First-principles data

| Crystal | Symmetry | Case | Functional | Result |
|---|---|---|---|---|
| LiScCuAl | F-43m | - | DFT (r2SCAN) | lowest zone-center optical phonon frequency (negative if imaginary) 194.8 cm-1 |
| monoclinic BaMgPO4F | C2/c | - | SevenNet-0+D3(BJ) (machine-learned potential) | lowest zone-center optical phonon frequency (negative if imaginary) 35.49 cm-1 |
| trigonal LiRhS2 (lithium rhodium sulfide) | P-3m1 | +4.5% shear, axes [0001] and [1-100] | DFT-PBEsol | lowest zone-center optical phonon frequency (negative if imaginary) 148.6 cm-1 |
| hexagonal RbScTe2 (rubidium scandium telluride) | P63/mmc | - | DFT-PBEsol | lowest zone-center optical phonon frequency (negative if imaginary) 32.77 cm-1 |
| rhombohedral cadmium oxide | R3m | - | DFT-PBEsol | lowest zone-center optical phonon frequency (negative if imaginary) 43.85 cm-1 |
| cubic Zr-Ru-Pd-Ga compound ZrRuPdGa | F-43m | - | hybrid DFT (HSE06) | lowest zone-center optical phonon frequency (negative if imaginary) 141.6 cm-1 |
| trigonal InGa4AlP6 (indium gallium aluminum phosphide) | P3m1 | - | GFN1-xTB (tight binding) | lowest zone-center optical phonon frequency (negative if imaginary) 38.91 cm-1 |
| Rb2AuCuSe2 | C2/m | on the lattice of Cs2AuCuSe2 | DFT-PBEsol | lowest zone-center optical phonon frequency (negative if imaginary) 23.09 cm-1; average high-frequency dielectric constant 4.719; static refractive index n(0) averaged over directions 2.172 |
| B5P4Sb | Imm2 | - | GFN1-xTB (tight binding) | lowest zone-center optical phonon frequency (negative if imaginary) 120.2 cm-1 |
| tetragonal Au-Cu compound Au3Cu | I4/mmm | (100)-plane biaxial strain: +2.4%, cell clamped out of plane | DFT (r2SCAN) | lowest zone-center optical phonon frequency (negative if imaginary) 57.35 cm-1 |
| rhombohedral Mg2SbN | R-3m | with the lattice vectors of Mg2BiN | hybrid DFT (HSE06) | lowest zone-center optical phonon frequency (negative if imaginary) 42.33 cm-1 |
| orthorhombic YGa3N4 (yttrium gallium nitride) | Pmm2 | - | SevenNet-0 (machine-learned potential) | lowest zone-center optical phonon frequency (negative if imaginary) 106.5 cm-1 |